cubic LaYAuZn [F-43m], Ag(Au), substitution level 1/8 | HSE06 | DOS within ~0.4 eV of E_F 0.658 states/eV per atom
davemaoite (CaSiO3) [Pm-3m] | HSE06 | calculated width of the largest electronic gap close to E_F 5.846 eV | calculated gap between the highest occupied and lowest unoccupied levels 5.846 eV
La4O [Pm-3m] | mBEEF | enthalpy of formation -1.2 eV/atom
monoclinic SrCa2Zn9 [C2/m], Ta(Ca), substitution level 1/6 | PBEsol | DOS within ~0.4 eV of E_F 0.475 states/eV per atom
trigonal Cd5ZnS4Se2 [P3m1], Va(S)× (site 4 of 4), 36-site supercell, all Δμ = 0 relative to the elemental phases | PET-OMat-S (machine-learned potential) | formation energy 2.6 eV
monoclinic InAl3O6 [Cm] | LDA | directional harmonic mean hole mass ⟨1/m_h*⟩⁻¹ 1.628 mₑ
Ni7Al [I4/mmm] | r²SCAN+rVV10 | DOS within ~0.2 eV of E_F 0.961 states/eV per atom | spin polarization near the Fermi level -59.27 % | highest spin moment of any atom 0.752 μ_B
rhombohedral KInCl3 [R-3] | SCAN0 | calculated width of the largest electronic gap close to E_F 4.302 eV | calculated gap between the highest occupied and lowest unoccupied levels 4.302 eV